Crystal  Symmetry  Theory  Result
Ba₂NiIrSi₂  P4̄m2  r2SCAN+rVV10  exfoliation energy 41.9 meV/Å²; exfoliation energy 110 meV/atom; layer states at Fermi level 0.64 per eV per atom; layer work function 2.80 eV; layer net moment 0.59 μB per formula unit
Pb(PF₆)₂  P4̄m2  r2SCAN+rVV10  exfoliation energy 9.4 meV/Å²; exfoliation energy 18 meV/atom; layer ionisation energy 10.51 eV
Mg₂CdBr₆  P3̄1m  r2SCAN+rVV10  exfoliation energy 11.8 meV/Å²; exfoliation energy 51 meV/atom; layer ionisation energy 7.71 eV; layer electron affinity 3.10 eV
C₈H₅CuN₇O₂  P1̄  r2SCAN+rVV10  exfoliation energy 15.9 meV/Å²; exfoliation energy 26 meV/atom; layer ionisation energy 5.65 eV; layer electron affinity 4.22 eV
Cu₂P₈Se₃Br₂  Pbcm  r2SCAN+rVV10  exfoliation energy 18.1 meV/Å²; exfoliation energy 50 meV/atom; layer ionisation energy 5.44 eV; layer electron affinity 3.81 eV
HfTeSe  P3m1  r2SCAN+rVV10  exfoliation energy 19.0 meV/Å²; exfoliation energy 82 meV/atom; layer step in vacuum level 0.03 eV
Mn3PS8  R-3m  r2SCAN+rVV10  exfoliation energy 18.8 meV/Å²; exfoliation energy 60 meV/atom; exfoliation energy from a better stacking 20.0 meV/Å²; layer ionisation energy 5.71 eV
Na2(NH3)2B12H12  P-3m1  r2SCAN+rVV10  exfoliation energy 20.8 meV/Å²; exfoliation energy 27 meV/atom; layer ionisation energy 5.79 eV; layer electron affinity 0.54 eV
AgSb  Cmcm  r2SCAN+rVV10  exfoliation energy 48.3 meV/Å²; exfoliation energy 152 meV/atom; layer states at Fermi level 0.31 per eV per atom; layer work function 4.57 eV; layer thickness between outermost nuclei 4.60 Å
AgIrBr4  C2/m  r2SCAN+rVV10  exfoliation energy 18.0 meV/Å²; exfoliation energy 80 meV/atom; layer ionisation energy 5.42 eV
AmI₅  Cm  r2SCAN+rVV10  exfoliation energy 10.4 meV/Å²; exfoliation energy 67 meV/atom; layer step in vacuum level 0.11 eV; layer net moment 6.02 μB per formula unit; layer thickness between outermost nuclei 3.81 Å
GaBi  P4/nmm  r2SCAN+rVV10  exfoliation energy 26.4 meV/Å²; exfoliation energy 128 meV/atom; layer states at Fermi level 0.27 per eV per atom; layer work function 3.97 eV; layer thickness between outermost nuclei 3.71 Å
ZrP₂Se₆  R3  r2SCAN+rVV10  exfoliation energy 15.1 meV/Å²; exfoliation energy 61 meV/atom; layer ionisation energy 6.32 eV; layer electron affinity 4.30 eV
C₁₆H₁₄K₂N₆O₅  C2  r2SCAN+rVV10  exfoliation energy 12.8 meV/Å²; exfoliation energy 8 meV/atom; layer ionisation energy 5.42 eV; layer electron affinity 1.99 eV
YICl  C2/m  r2SCAN+rVV10  exfoliation energy 13.5 meV/Å²; exfoliation energy 60 meV/atom; layer ionisation energy 4.27 eV
Tl₂O  R3̄m  r2SCAN+rVV10  exfoliation energy 23.1 meV/Å²; exfoliation energy 82 meV/atom; exfoliation energy from a better stacking 23.2 meV/Å²
InGaSeS2  Cmc21  r2SCAN+rVV10  exfoliation energy 17.1 meV/Å²; exfoliation energy 41 meV/atom; layer ionisation energy 6.90 eV; layer electron affinity 4.41 eV
CrSiTe₃  R3̄  r2SCAN+rVV10  exfoliation energy 17.5 meV/Å²; exfoliation energy 70 meV/atom; layer ionisation energy 5.22 eV
VTeSe4  P-1  r2SCAN+rVV10  exfoliation energy 23.0 meV/Å²; exfoliation energy 105 meV/atom; layer states at Fermi level 0.41 per eV per atom; layer work function 5.24 eV; layer net moment 0.60 μB per formula unit
TaVS₄  P2/m  r2SCAN+rVV10  exfoliation energy 20.6 meV/Å²; exfoliation energy 67 meV/atom; exfoliation energy from a better stacking 22.9 meV/Å²; layer states at Fermi level 0.24 per eV per atom; layer band overlap 0.07 eV
CrTe₂  Cmce  r2SCAN+rVV10  exfoliation energy 24.0 meV/Å²; exfoliation energy 101 meV/atom; exfoliation energy without relaxing the layer 30.4 meV/Å²; exfoliation energy from a better stacking 25.3 meV/Å²; layer states at Fermi level 0.39 per eV per atom
CaSn₂S₅  Pmmn  r2SCAN+rVV10  exfoliation energy 15.3 meV/Å²; exfoliation energy 47 meV/atom; layer ionisation energy 6.55 eV; layer electron affinity 4.80 eV
Rh2ZrTe3  P21/m  r2SCAN+rVV10  exfoliation energy 29.0 meV/Å²; exfoliation energy 111 meV/atom; layer states at Fermi level 0.58 per eV per atom; layer work function 4.66 eV; layer thickness between outermost nuclei 3.86 Å
RbRe₂O₂F₉  P2/c  r2SCAN+rVV10  exfoliation energy 18.2 meV/Å²; exfoliation energy 38 meV/atom; layer ionisation energy 6.64 eV